DFT results

r²SCAN+rVV10 run on LiAgIn2Te4 (I-42m, No. 121) finished: hole mass (in the ab plane) = 0.50 m_e, hole mass (along c) = 0.67 m_e
r²SCAN run on barium tetrafluorostannate (Cmcm, No. 63) finished: hole mass (along c) = 1.5 m_e, hole mass (along a) = 1.9 m_e
r²SCAN run on NaCr2CmO8 (I-4m2) finished: hole mass (along c) = 3.4 m_e
r²SCAN+U run on CuCr3O8 (C2/m) finished: hole mass (at 10° from the normal to the bc plane) = 1.4 m_e, hole mass (along b) = 2.6 m_e, hole mass (at 10° from c) = 16 m_e
r²SCAN+rVV10 run on BaYAuSe3 (P2_1/m, No. 11) finished: hole mass (along b) = 0.30 m_e, hole mass (at 2° from the normal to the bc plane) = 1.9 m_e, hole mass (at 2° from c) = 6.5 m_e
r²SCAN run on LaBi3O4Cl4 (Amm2, No. 38) finished: hole mass (along b) = 1.2 m_e, hole mass (along a) = 1.3 m_e, hole mass (along c) = 24 m_e
r²SCAN+rVV10 run on C17H15NO5 (P-1) finished: hole mass (at 5° from a) = 8.3 m_e, hole mass (at 12° from c) = 48 m_e
r²SCAN+rVV10 run on KNaSnS3 (Cmcm) finished: hole mass (along a) = 0.53 m_e, hole mass (along c) = 6.5 m_e, hole mass (along b) = 29 m_e
r²SCAN run on Rb2(PF6)Cl (C2/m) finished: hole mass (at 2° from a) = 30 m_e, hole mass (along b) = 38 m_e
r²SCAN+U run on La2MnVO6 (P2_1/c, No. 14) finished: hole mass (at 6° from the normal to the ab plane) = 0.90 m_e, hole mass (along b) = 1.1 m_e, hole mass (at 6° from a) = 1.1 m_e
r²SCAN+U run on Na2CoFeF8 (Cmmm, No. 65) finished: hole mass (along a) = 1.9 m_e, hole mass (along c) = 11 m_e
r²SCAN run on Sr2Ga2O5 (Pbca, No. 61) finished: hole mass (along a) = 2.5 m_e, hole mass (along c) = 14 m_e, hole mass (along b) = 27 m_e
r²SCAN+rVV10 run on C2H7NaO4S2 (Pna2_1, No. 33) finished: hole mass (along c) = 3.5 m_e, hole mass (along b) = 4.1 m_e
r²SCAN+rVV10 run on CsTaS3 (P6_3mc, No. 186) finished: hole mass (in the ab plane) = 1.2 m_e, hole mass (along c) = 1.3 m_e
r²SCAN run on AgZnF3 (R-3c) finished: hole mass (in the ab plane) = 6.3 m_e, hole mass (along c) = 32 m_e
r²SCAN+rVV10 run on Ba2MgBi2 (Ibam, No. 72) finished: hole mass (along c) = 0.35 m_e, hole mass (along b) = 0.43 m_e, hole mass (along a) = 1.1 m_e
r²SCAN+U run on SrNiF5 (P2_1/c, No. 14) finished: hole mass (at 2° from c) = 0.93 m_e, hole mass (at 2° from the normal to the bc plane) = 31 m_e
r²SCAN+rVV10 run on Ca3Th2PuAs6 (C2/m, No. 12) finished: hole mass (along b) = 0.77 m_e, hole mass (along [10−1]) = 1.1 m_e, hole mass (along [101]) = 1.3 m_e
r²SCAN run on K3NaO(NO2)2 (Immm, No. 71) finished: hole mass (along b) = 0.90 m_e
r²SCAN run on In2HfF6 (P-3m1, No. 164) finished: hole mass (in the ab plane) = 0.24 m_e, hole mass (along c) = 2.8 m_e
r²SCAN run on Ba2SrTeO6 (C2/m, No. 12) finished: hole mass (at 5° from a) = 3.4 m_e, hole mass (at 5° from the normal to the ab plane) = 4.5 m_e, hole mass (along b) = 4.9 m_e
r²SCAN run on Na5CoH8 (Cmmm, No. 65) finished: hole mass (along c) = 45 m_e
r²SCAN+rVV10 run on CdGa2Br2Cl2 (C2/m) finished: hole mass (at 10° from the normal to the bc plane) = 1.1 m_e, hole mass (along b) = 2.0 m_e, hole mass (at 10° from c) = 3.1 m_e
r²SCAN+rVV10 run on C18H10Br2N2O2S (C2/c, No. 15) finished: hole mass (at 8° from [101]) = 2.4 m_e, hole mass (along b) = 2.6 m_e, hole mass (at 8° from [10−1]) = 33 m_e